DFT results

PBEsol gives TaCuGe [P63/mmc] a lowest optical phonon at the zone centre (negative if imaginary) of 70.38 cm⁻¹. PET-OMat-S (machine-learned potential) gives ZrIr2Ni [P4/mmm] a lowest optical phonon at the zone centre (negative if imaginary) of 124.5 cm⁻¹. PBEsol gives Cu3VSe3Te [R3m] (with the lattice vectors of Cu3VS3Te) a lowest optical phonon at the zone centre (negative if imaginary) of 64.16 cm⁻¹. SevenNet-0 (machine-learned potential) predicts that Ag2ZnI4 [I-4] has a lowest optical phonon at the zone centre (negative if imaginary) of 29.50 cm⁻¹. PBEsol predicts that NaAu3ZrSe4 [P-43m] has a lowest optical phonon at the zone centre (negative if imaginary) of 23.76 cm⁻¹. PBEsol predicts that 8H-ZnS [P63mc] has a lowest optical phonon at the zone centre (negative if imaginary) of 33.23 cm⁻¹, a mean electronic relative permittivity of 6.079, a long-wavelength refractive index (mean over directions) of 2.466 and a birefringence (extraordinary less ordinary index) of 0.006. In experiments on ZnS (phase not stated), the electronic permittivity is 5.1 (square of refractive index) and the refractive index is 2.4 (at 532 nm). In experiments on ZnS (wurtzite, P63mc), the size of the birefringence is 0.02. r2SCAN+D3(BJ) predicts that Al5N4 [R-3m] has a lowest optical phonon at the zone centre (negative if imaginary) of 124.1 cm⁻¹. PET-OMAD-S+D3(BJ) (machine-learned potential) gives InGaAlAs3 [Cm] a lowest optical phonon at the zone centre (negative if imaginary) of 52.62 cm⁻¹, a mean lattice thermal conductivity at 300 K of 14.01 W/(m K) and a mean lattice thermal conductivity at 300 K with a single isotope of each element of 14.06 W/(m K). PBEsol gives YCu6Sb [P4/mmm] a lowest optical phonon at the zone centre (negative if imaginary) of -42.81 cm⁻¹. r2SCAN gives Hf3Pb [Pm-3m] a lowest optical phonon at the zone centre (negative if imaginary) of 99.43 cm⁻¹. r2SCAN predicts that SiGe3 [R3m] has a lowest optical phonon at the zone centre (negative if imaginary) of 59.14 cm⁻¹. HSE06 gives MnAgZnIn [P4mm] (-0.75% strain applied along the [110] axis) (remark: doubtful: it relaxed to a cell whose proportions differ from the given one's by over 8%) a lowest optical phonon at the zone centre (negative if imaginary) of 68.24 cm⁻¹.